First-principles data

formula	symmetry	system	measured	functional	remark	surface energy [J/m^2]
lanthanum ruthenium phosphide LaRu₂P₂	I4/mmm	(101) surface plane, t_film = 11.3 Å	-	r²SCAN	doubtful: it includes the strain energy of another functional's geometry	1.56
NiS₂ (nickel disulfide)	Pnma	(001) surface plane, t_film = 8.3 Å	-	WC	doubtful: it includes the strain energy of another functional's geometry	0.65
β1-Cu₃Al	Fm3̄m	(110) surface plane, t_film = 8.3 Å	-	r²SCAN	doubtful: it includes the strain energy of another functional's geometry	1.59
Ruddlesden–Popper KLaTiO₄	-	(100) surface plane, t_film = 9.5 Å	-	SevenNet-0 (machine-learned potential)	-	0.74
Au	Im-3m	(001) surface, 5.0 Å film	Au (Fm-3m): mean surface energy 1.39 J/m² (at the melting point)	PET-MAD-S 1.6 (machine-learned potential)	-	1.25
Mg₂SnSiN₄	I4̄	(100) surface plane, t_film = 4.7 Å	-	PET-MAD-S 1.6+D3(BJ) (machine-learned potential)	-	1.93
rock-salt RbH	Fm-3m	(110) surface, 4.2 Å film	-	PBE+D4	-	0.29
Ti2GeSi3	C2	(100) surface, 4.2 Å film	-	DFT-LDA	doubtful: it includes the strain energy of another functional's geometry	1.81
In₅P₄As	I4̄m2	(100) surface plane, t_film = 4.2 Å	-	GGA-PBE	-	0.44
SnS	Pnma	(010) surface, 6.0 Å film	-	PET-OMat-S (machine-learned potential)	-	0.41
AgBiS₂ (silver bismuth disulfide)	R3̄m	(112̄0) surface plane, t_film = 4.0 Å	-	PET-OMat-S (machine-learned potential)	-	0.17
indium aluminum phosphide In₂Al₃P₅	Imm2	(100) surface plane, t_film = 8.0 Å	-	r²SCAN	-	0.87
bcc molybdenum	-	(311) surface plane, t_film = 3.8 Å	Mo (bcc, Im-3m): mean surface energy 2.2 J/m²	spline MEAM (force field)	-	3.08
MgZr2O5	Cmcm	(001) surface, 10.4 Å film	-	PBE+rVV10L	doubtful: it includes the strain energy of another functional's geometry	1.62
In2BrI	Amm2	(010) surface, 9.3 Å film	-	PET-MAD-S 1.6 (machine-learned potential)	-	0.15
L10 iron platinum	P4/mmm	(110) surface plane, t_film = 11.4 Å	-	PET-OMat-S (machine-learned potential)	-	2.23